With DFT-PBE, we obtain for cubic ZnS (-0.75% [111] uniaxial strain) a calculated E_gap of 1.99 eV. In the lab, unstrained ZnS (sphalerite, F-43m) shows a band gap of 3.6 eV.